DFT results

Sr-doped polar orthorhombic HfO₂ (Pca2₁) with Sr on 3.12% of cation sites and charge-compensating vacancies on 1.56% of O sites, (001) epitaxial film, biaxial strain of -2%, alloy modelled by one Hf₃₁SrO₆₃ SQS, spatially uniform switching where the spacer layers turn polar and the polar layers turn into spacers; r²SCAN (remark: the same calculation in r2SCAN+rVV10 missed its lab check; real films switch at far lower fields); homogeneous-switching coercive field from the path's steepest slope, forward: 16.1 MV/cm; theoretical intrinsic coercivity from the steepest slope of the polarization-reversal path, backward: 15.0 MV/cm
polar orthorhombic (Pca21) HfO2 with Ba on 9.38% of the cation sites and compensating vacancies on 4.69% of the O sites, stress-free, one quasi-random Hf29Ba3O61 cell, uniform polarization reversal through the tetragonal structure; r²SCAN (remark: the same calculation in r2SCAN+rVV10 missed its lab check; a more distorted form of the stress-free polar phase is lower; the tetragonal structure is no minimum here, so the path may pass by others; real films switch at far lower fields); homogeneous-switching coercive field from the path's steepest slope, forward: 23.3 MV/cm; theoretical intrinsic coercivity from the steepest slope of the polarization-reversal path, backward: 21.0 MV/cm